Calculated properties

Calculations on Mn₃FeSe₄F₄ [P3m1] with TM (remark: doubtful: it includes the strain energy of another functional's geometry) yield a formation enthalpy of -1.19 eV atom⁻¹.

With WC, we obtain for ZrTa4Nb3N8 [P3m1] (remark: doubtful: it includes the strain energy of another functional's geometry) a formation enthalpy of -1.56 eV atom⁻¹.

With r2SCAN meta-GGA, we obtain for Sn₂SO₃ [R-3m] a formation enthalpy of -1.36 eV atom⁻¹.

With SevenNet-l3i5 (machine-learned potential), we obtain for V₂CrPd [Ama2] a formation enthalpy of -0.10 eV atom⁻¹.

Calculations on CuBSSe [Cc] with BEEF-vdW (remark: doubtful: it includes the strain energy of another functional's geometry) yield a formation enthalpy of -0.22 eV atom⁻¹.

With SevenNet-l3i5 (machine-learned potential), we obtain for Pd8AuZn2 [C2/m] a formation enthalpy of -0.26 eV atom⁻¹.

Calculations on Mg₃N₂ [Ia-3] with MACE-MPA-0 (machine-learned potential) yield a formation enthalpy of -0.80 eV atom⁻¹. In experiments on it, the formation enthalpy is -461.2 kJ/mol (298 K).

Calculations on CaHF [Pmc2₁] with HSE06 hybrid DFT yield a formation enthalpy of -2.29 eV atom⁻¹.